{"formula": "Hf0.5Zr0.5O2 in the tetragonal P42/nmc structure with Gd replacing 6.25% of the cations, charge-balanced by vacancies on 1.56% of the O sites", "case": "lattice-matched to the polar phase's (001) plane under 0% biaxial strain, own minimum-energy orientation, cation disorder from a single Hf15Zr15Gd2O63 SQS", "xc": "GGA-PBEsol", "remark": "the same calculation in r2SCAN+rVV10 missed its lab check; the tetragonal cell is distorted, and is tetragonal only on average", "mean static permittivity (at fixed strain)": 35.6, "static permittivity normal to the film (at fixed strain, with its fourfold axis in the film's plane)": 41.8, "lowest principal static permittivity (at fixed strain)": 21.9, "middle principal static permittivity (at fixed strain)": 41.9, "highest principal static permittivity (at fixed strain)": 43.0}
{"formula": "tetragonal Hf0.5Zr0.5O2 in P42/nmc with Al at 6.25% and Gd at 6.25% of the cation sites and O vacancies at 3.12% of the O sites for charge neutrality", "case": "cell and ions relaxed to zero stress, single Hf14Zr14Al2Gd2O62 SQS cell", "xc": "r²SCAN", "remark": "the same calculation in r2SCAN+rVV10 missed its lab check; the tetragonal cell is distorted, and is tetragonal only on average", "mean static permittivity (at fixed strain)": 27.7, "lowest principal static permittivity (at fixed strain)": 24.1, "middle principal static permittivity (at fixed strain)": 27.5, "highest principal static permittivity (at fixed strain)": 31.5}
{"formula": "HfO2:Lu,Nb (12.5 and 12.5 cat%, respectively) in the monoclinic P21/c phase", "case": "cell and ions relaxed to zero stress, single Hf24Lu4Nb4O64 SQS cell", "xc": "r²SCAN", "mean static permittivity (at fixed strain)": 19.3, "lowest principal static permittivity (at fixed strain)": 15.6, "middle principal static permittivity (at fixed strain)": 20.0, "highest principal static permittivity (at fixed strain)": 22.2}
{"formula": "ZrO2:Li (6.25 cat%) in the monoclinic P21/c phase with compensating V_O on 4.69% of sites", "case": "cell and ions relaxed to zero stress, single Zr30Li2O61 SQS cell", "xc": "GGA-PBEsol", "mean static permittivity (at fixed strain)": 19.5, "lowest principal static permittivity (at fixed strain)": 16.9, "middle principal static permittivity (at fixed strain)": 20.4, "highest principal static permittivity (at fixed strain)": 21.3}